{"compound": "Zr6RuIr5", "space_group": "P2/m, no. 10", "method": "r2SCAN", "ω_p [eV]": 4.21, "Fermi velocity v_F (rms) [×10⁵ m/s]": 4.39, "figure of merit ρ_0λ [×10⁻¹⁶ Ω m²]": 13.3, "lowest plasma frequency ω_p [eV]": 3.44, "largest principal plasma frequency [eV]": 4.84, "figure of merit ρλ along the optimal transport axis [×10⁻¹⁶ Ω m²]": 9.87}
{"compound": "Y4Ir3Ga", "space_group": "Pmm2, no. 25", "method": "r2SCAN", "ω_p [eV]": 2.68, "Fermi velocity v_F (rms) [×10⁵ m/s]": 3.17, "figure of merit ρ_0λ [×10⁻¹⁶ Ω m²]": 24.2, "lowest plasma frequency ω_p [eV]": 1.56, "largest principal plasma frequency [eV]": 3.17, "figure of merit ρλ along the optimal transport axis [×10⁻¹⁶ Ω m²]": 17.1}